Computed values

orthorhombic ZnMoTeO6 (001) surface (No. 18) | r²SCAN+D4 | IP 8.2 eV
trigonal Tl3Hf7TaSb4S24 (0001) surface (No. 149) | r2SCAN meta-GGA | IP 5.0 eV
trigonal Na2PdC2 (10-10) surface (No. 164) | r2SCAN meta-GGA | IP 3.3 eV
TlIn3P4 (I-42m), (102) surface | r²SCAN+rVV10 | IP 5.3 eV
trigonal Lu2YN3 (10-12) surface (No. 164) | r2SCAN meta-GGA | IP 3.3 eV
tetragonal LiPN2 (102) surface (No. 122) | r2SCAN meta-GGA | IP 5.1 eV
orthorhombic CeHf2O6 (311) surface (No. 60) | r2SCAN meta-GGA | IP 6.8 eV
CuAs2O4 (P42/mbc), (110) surface | r²SCAN+U | IP 6.3 eV
monoclinic ZnNiP2S6 (001) surface (No. 14) | r²SCAN+rVV10 | IP 6.5 eV
rhombohedral cadmium metastannate (11-20) surface (No. 161) | r2SCAN meta-GGA | IP 6.8 eV
triclinic Cu14MgO16 (001) surface (No. 2) | r²SCAN+U+rVV10 | IP 6.8 eV
monoclinic LiSi6N4 (010) surface (No. 9) | r2SCAN meta-GGA | IP 5.1 eV
Sr10As2S7 (P21/c), (10-1) surface | r2SCAN meta-GGA | IP 3.4 eV
rhombohedral Mg3Ga2Te4O18 (0001) surface (No. 155) | r2SCAN meta-GGA | IP 8.1 eV
TaVO4 (P21212), (011) surface | r²SCAN+rVV10 | IP 5.1 eV
monoclinic Ca9Ge2S8 (010) surface (No. 8) | r2SCAN meta-GGA | IP 3.3 eV
BaMgF4 (Cmc21), (010) surface | r²SCAN+rVV10 | IP 8.7 eV
monoclinic Li2H3IO6 (010) surface (No. 11) | r²SCAN+rVV10 | IP 7.1 eV
tetragonal Li7BiS2 (103) surface (No. 139) | r²SCAN+rVV10 | IP 2.1 eV
rhombohedral magnesium gallium selenide (0001) surface (No. 166) | r²SCAN+rVV10 | IP 5.3 eV
CuTaO3 (P21/c), (11-1) surface | r²SCAN+U+rVV10 | IP 6.0 eV
monoclinic sodium oxalate (11-1) surface (No. 14) | r²SCAN+rVV10 | IP 6.2 eV
monoclinic Mg2RhHfTaO8 (100) surface (No. 5) | r2SCAN meta-GGA | IP 4.9 eV
Ag3SbS4 (Pmn21), (010) surface | r2SCAN meta-GGA | IP 5.8 eV